Computed values

Within HSE06@PBE, cubic Be2C in Fm-3m, #225 (ε_biax = +1.6% in the (001) plane, all other strains zero) is found to have a calculated VBM–CBM gap of 1.66 eV. Within HSE06, rock-salt NaI is found to have a calculated VBM–CBM gap of 4.87 eV. When NaI (Fm-3m) is measured, the band gap is 5.9 eV.